Calculated properties

gahnite (ZnAl$_{2}$O$_{4}$), Fe$_\text{Al}$, on 1 of 16 sublattice sites
functional: r²SCAN
cell spin magnetic moment: 5 μB
max. atomic spin moment m$_{s}$: 4.062 μB

Y$_{2}$MnS$_{4}$ (I4$_{1}$/amd), La$_\text{Y}$, on 1 of 8 sublattice sites
functional: LDA
cell spin magnetic moment: 20 μB
max. atomic spin moment m$_{s}$: 4.677 μB

beta-GaN, Te$_\text{Ga}$, on 1 of 16 sublattice sites
functional: r2SCAN+rVV10
remark: doubtful: the moment doesn't fit the electron count, so bands are partly filled on this k-mesh
cell spin magnetic moment: 0.720 μB
max. atomic spin moment m$_{s}$: 0.112 μB

scheelite-type ScVO$_{4}$ (I4$_{1}$/a), Ti$_\text{V}$, on 1 of 8 sublattice sites
functional: r2SCAN+rVV10
cell spin magnetic moment: 0.981 μB
max. atomic spin moment m$_{s}$: 0.113 μB